DFT-PBEsol gives Al4P3Sb [Amm2] (-3.6% uniaxial strain along [100]) a lowest optical phonon at the zone centre (negative if imaginary) of 49.26 cm⁻¹, a mean lattice thermal conductivity at 300 K of 26.45 W/(m K) and a mean lattice thermal conductivity at 300 K with a single isotope of each element of 26.72 W/(m K).